Calculated properties

TiMoS₂Te₂ in P6̄m2
functional: r²SCAN+rVV10
wavenumber of the lowest-lying optical phonon at the Brillouin zone centre (negative if imaginary): 30.60 cm-1

Cs2SeF2Cl4 in I4/mmm
functional: r²SCAN
wavenumber of the lowest-lying optical phonon at the Brillouin zone centre (negative if imaginary): -28.01 cm-1
one-third of the trace of the high-frequency dielectric tensor: 2.881
isotropically averaged refractive index n(λ → ∞): 1.697
ne − no: -0.202